First-principles data

Formula; Case; Functional; Remark; Initial-state Ga 1s binding-energy shift (relative to its element's mean in the defect-free film) [eV]; Initial-state Ga 1s binding-energy shift (relative to the same atom without the defect) [eV]
a-GaZnO (Ga:Zn = 1:1); "Ga atom (neighbours O at 1.77, 1.84 and 1.88 Å; H at 1.65 Å; nearest metal Zn at 2.66 Å; 1.65 Å from the defect) at an O vacancy holding two H (charge 0; as two H on metals; the missing O was bonded to 2 Ga and 2 Zn; nearest metals Ga at 1.9 Å, Zn at 2.3 Å, Zn at 2.7 Å, Zn at 3.0 Å and Ga at 3.0 Å)"; r2SCAN meta-GGA; "not checked against measurements; a learned potential made the glass; with the core hole its sign may differ"; -0.39; -0.42